Simulation summary

Formula; Case; Functional; Ce–O interatomic distance (6 closest O neighbours) [Å]; Stretching force constant between cerium and each of its 6 nearest oxygen atoms [eV/Å²]
MgO; point defect Ce_{Mg}, charge state +2; DFT-r2SCAN; 2.19; 8.8